RPBE run on arsenic at the Σ7 (21-30)[0001] symmetric tilt grain boundary in hcp ruthenium, solute coverage of one atom per 0.61 nm² (remark: the same calculation in r2SCAN missed its lab check) finished: solute segregation energy to the lowest-energy site from a substitutional site in bulk Ru (negative if bound) = -1.53 eV